transition-state theory on r2SCAN+rVV10 predicts that the reaction CoCp2 → C10H9Co* + H* (by C-H scission; CoCp2 = bis(cyclopentadienyl)cobalt) at a full inhibitor layer of (dimethylamino)trimethylsilane (bound by SiMe3(NMe2) → SiC5H14N* + ½ H2; 1.9 per nm²) on bare Ru(0001) slab (1.57 nm² surface unit cell, gas-phase pressure of 10 Pa) (remark: not checked against measurements; an unconfirmed saddle; the inhibitors move aside, over an unknown barrier; with estimated vibrations) has an Arrhenius activation energy of the reaction from the adsorbed state at 250 °C of 0.45 eV, a log10 of the pre-exponential factor for the reaction from the adsorbed state in s⁻¹ at 250 °C of 11.7, a lg(k/s⁻¹) for the reaction starting from the adsorbed state, 250 °C of 7.4, a log10 of the reverse rate constant in s⁻¹ at 250 °C of 5.6 and a base-10 logarithm of the reactive sticking coefficient, 250 °C of -4.0.
rev-vdW-DF2//r2SCAN+rVV10 gives the reaction [C6H6N]* + TiBr4 → Br* + [C6H6N]TiBr3 at a full inhibitor layer of aniline (bound by aniline → C6H6N* + ½ H2; 4.5 per nm²) on pristine TiN(100) (1.78 nm² supercell) (remark: not checked against measurements; other bonds change too) a final-state energy with products adsorbed, relative to reactants at infinite separation of 0.52 eV and a reaction energy between isolated reactants and isolated products of 1.11 eV.
rev-vdW-DF2//r2SCAN+rVV10 gives the reaction Si(NCO)4 → SiC4N4O4* (in which the surface's Si-N bond parts) on a-Si3N4 slab terminated by NH2 (4.3 nm⁻²) and NH (4.3 nm⁻²) (1.16 nm² supercell) (remark: r2SCAN+rVV10 missed its lab check on barriers; its edge-sharing tetrahedra may be unusually reactive; one patch of a glass that a learned potential made; the adsorbed and transition states count from slightly different forms of the surface; the reference surface relaxed to a lower form; the slab has a lower form; the surface rearranged as it relaxed) an activation energy from the adsorbed state of 0.70 eV.
transition-state theory on rev-vdW-DF2//r2SCAN+rVV10 gives bis(ethylcyclopentadienyl)ruthenium adsorbed on a full inhibitor layer of 1-hexene (bound by BuCHCH2 → C6H11* + ½ H2; 2.7 per nm²) on bare Cu(111) slab (1.48 nm² supercell) (remark: not checked against measurements; with estimated vibrations) an Arrhenius activation energy of molecular desorption at 250 °C of 0.66 eV, a log10 of the rate coefficient for molecular desorption in s⁻¹ at 150 °C of 10.4, a log10 of the rate coefficient for molecular desorption in s⁻¹ at 250 °C of 11.9 and a log10 of the rate coefficient for molecular desorption in s⁻¹ at 350 °C of 12.9.
r2SCAN+rVV10 predicts that H2 adsorbed on amorphous WO3 with 4.1 OH per nm² (a model of tungsten's native oxide), carrying the product of O-H* + Mo(cht)(CO)3 → O-Mo(CO)3(cht·H)* (1.46 nm² supercell) (remark: one patch of a glass that a learned potential made; the precursor's own reaction is doubtful) has a shortest hydrogen–oxygen distance, from the molecule to the surface of 2.77 Å and a sum of the Bader net atomic charges over the adsorbed molecule of 0.00 e.
HSE06-D3(BJ)//r2SCAN+rVV10 predicts that the reaction O-H* + Hf(NMe2)4 → O-Hf(NMe2)3* + HNMe2 (Hf(NMe2)4 = tetrakis(dimethylamido)hafnium) at a full inhibitor layer of octylphosphonic acid (bound by OctPO3H2 + OH* → PC8H18O3* + H2O; 4.1 per nm²), less one molecule per cell, on a-SiO2 slab with 4.1 surface OH per nm² (1.45 nm² supercell) (remark: not checked against measurements; one patch of a glass that a learned potential made; the reference layer relaxed to a lower form; the slab has a lower form) has a final-state energy with products adsorbed, relative to reactants at infinite separation of -0.53 eV.
transition-state theory on optB88-vdW//r2SCAN+rVV10 predicts that bis(cyclopentadienyl)dimethylhafnium adsorbed on bare Co(0001) slab (0.84 nm² surface unit cell, gas-phase pressure of 10 Pa) (remark: not checked against measurements) has a lg θeq for molecular adsorption at 250 °C, with no reactions considered of -4.7.
transition-state theory on HSE06-D3(BJ)//r2SCAN+rVV10 predicts that the reaction C8H18O3P* + H2O → OctPO3H2 + OH* at a full inhibitor layer of octylphosphonic acid (bound by OctPO3H2 + OH* → PC8H17O3* + H* + H2O; 5.0 per nm²) on a-HfO2 slab with 6.7 surface OH per nm² (1.19 nm² surface unit cell, gas-phase pressure of 10 Pa) (remark: r2SCAN+rVV10 missed its lab check on layers' densities and losses; one patch of a glass that a learned potential made; other bonds change too; with estimated vibrations) has an Arrhenius-form activation energy for release of the gaseous product from the surface at 250 °C of 1.36 eV and a log10 k_des (k_des in s⁻¹) for the gaseous product at 250 °C of 9.3.